With HSE06, we obtain for a chromium atom occupying a gallium lattice site in gallium(III) arsenide (GaAs) (charge -1, spin 2, about Cs symmetry, nucleus: As with 3 Ga at 2.41 to 2.44 Å and 1 Cr at 2.49 Å, 2.49 Å from the atom with the most spin, mean of 2 alike) (remark: the isotropic part lacks core polarization; in a test radical the isotropic part was over 25% off the all-electron value) a ⁷⁵As isotropic hyperfine coupling constant a_iso of -26.2 MHz and a ⁷⁵As dipolar hyperfine coupling A_dip (A∥ = A_iso + 2A_dip) of -3.99 MHz.